First-principles data

At the PET-MAD (a learned potential that was trained on r2SCAN), at its own relaxed structure and not DFT's level, tetragonal ZnBr2 (I4_1/acd) shows a formation energy per atom of -1.05 eV per atom. In experiments on it, the formation enthalpy is -328.7 kJ/mol (298 K).
According to revPBE+D3, beta-K2SO4-type Ba2SiO4 has a formation energy per atom of -3.02 eV per atom. When Ba2SiO4 (Pnma) is measured, the formation enthalpy is -549.03 kcal/mol (298 K).
According to DFT-PBE, orthorhombic KGaSnSe4 (I222) has a formation energy per atom of -0.71 eV per atom.
According to BLYP, columbite-type NiNb2O6 has a formation energy per atom of -2.38 eV per atom.